Calculated properties

r2SCAN+rVV10 gives Mg4Al in C2/m a formation enthalpy of 0.0 eV atom⁻¹.